Crystal, Symmetry, Case, Theory, Remark, Result, expt.
strontium mononitride, C2/m, -, r2SCAN, -, bulk modulus 43 GPa, -
LaCu3AlTc3O12, R-3, -, r2SCAN+U, -, atomic volume 10.4 Å^3/atom, -
Mn2IrAl, Cmcm, -, r2SCAN, -, atomic volume 13.9 Å^3/atom, -
TaNbSb2, C2/m, -, r2SCAN+rVV10, -, enthalpy of formation -0.28 eV per atom, -
MnPoO3, Pbca, -, r2SCAN+U, -, calculated density 7.30 g/cm^3; formation energy ΔEcp relative to the most competing phases 92 meV atom⁻¹, -
tiemannite (mercury selenide), -, (100) slab, r2SCAN+rVV10, -, IP 5.52 eV, HgSe (F-43m): ionisation energy = 5.8 eV (photoelectric threshold)
cobalt arsenate, R-3m, -, r2SCAN+U, -, average voltage vs. Li down to 1.5 V 2.65 V; specific capacity Q for Li at potentials ≥ 1.5 V 354 mAh/g; volume expansion on discharge to 1.5 V vs. Li metal 41 %; capacity fraction attributable to Co if fully reduced 100 %, -
NiPd11Tl4H3, Pmmm, -, r2SCAN, -, shear modulus μ 49 GPa; Young's modulus E 131 GPa, -
hollandite-type manganese dioxide, -, -, r2SCAN, -, maximum altermagnetic spin splitting 0.37 eV; mean altermagnetic band splitting 0.064 eV, -
Fe5Co3, Im-3m, -, r2SCAN, -, stabilisation energy of spiral magnetic order with respect to the lowest-energy collinear order 0.0 meV per magnetic atom; portion of the energy cost of twisting the magnetic order offset by frustrated couplings 10 %; angular deviation δθ from collinearity for the nearest twisted spin pair in the magnetic spiral 0.00 degrees; turn angle per unit length of the magnetic spiral 0 ° per nm, -
Ti2FeN, R-3m, -, r2SCAN, -, largest atom-resolved magnetic moment 2.48 Bohr magnetons; magnetization 0.00 T; magnitude of the spin polarization at the Fermi level 0.00 %; magnetic energy difference ΔE = E_other − EFM (lowest-energy other order) -5 meV per magnetic atom, -
Mg2IrO4, Imma, -, r2SCAN, -, enthalpy of formation -2.03 eV per atom, -
Cd3IrO6, Ia-3, -, r2SCAN, -, atomic volume 13.2 Å^3/atom, -
NaBa3Sc2InAs2O5, I-4m2, (001) slab, r2SCAN, may be polar, surface energy σ 0.87 J/m2, -
Ca3MgTcO6, R-3c, -, HSE06, -, calculated electronic band gap 3.30 eV, -
Cu3Cd2Zn, R-3m, -, r2SCAN+rVV10, -, atomic volume 14.4 Å^3/atom, -
BaAgZnO3, P2_1/c, -, r2SCAN, -, enthalpy of formation -1.51 eV per atom, -
NaAgO2, P2_1/c, -, "the learned potential PET-MAD, at its own relaxed structure and not DFT's", -, "MLIP-relaxed volume 12.34 Å^3/atom; E_f (MLIP energies, MLIP-relaxed geometries) -0.834 eV per atom; MLIP energy above competing phases (MLIP-relaxed structures) -85 meV atom⁻¹", -
HfCoSn, P-62m, -, r2SCAN, -, total magnetic moment per atom 0.00 Bohr magnetons per atom, -
KTa10W40Te10, I4/m, -, r2SCAN, -, atomic volume 20.1 Å^3/atom, -
Ti8Si, P-3m1, -, "PET-OMat, harmonic, on a structure that the potential relaxed and DFT didn't", -, "MLIP-predicted lowest ω_opt(Γ) (< 0 if imaginary) 17 1/cm; highest zone-centre mode wavenumber from an ML force field neglecting LO/TO splitting 363 1/cm; lowest cell-doubling zone-boundary phonon frequency (MLIP, imaginary modes shown as negative) 8 1/cm; largest imaginary phonon frequency from a machine-learning potential (given as negative, 0 if none) 0 1/cm; phonon ω_max (MLIP) 363 1/cm; average phonon frequency from a machine-learning interatomic potential 196 1/cm", -
ScTi3Mn8, R3m, "double counting: fixed, bands: r2scan, kelvin: 600", "r2SCAN+DMFT at 600 K with a fixed double counting, paramagnetic", -, calculated paramagnetic-phase band gap from dynamical mean-field theory 0.0 eV; DFT+DMFT mass enhancement factor 1.40; DMFT Sommerfeld coefficient per mole of formula units 63.4 mJ/(mol K²); largest screened local moment along one axis from paramagnetic DMFT 0.40 Bohr magnetons; largest instantaneous local magnetic moment along one axis from DMFT 2.00 Bohr magnetons, -
Mn2Os2O7, I4_122, -, r2SCAN, -, shear modulus μ 87 GPa; Young's modulus E 218 GPa, -
NbV3O8, C2, -, r2SCAN+U, -, calculated density 4.91 g/cm^3; formation energy ΔEcp relative to the most competing phases 14 meV atom⁻¹, -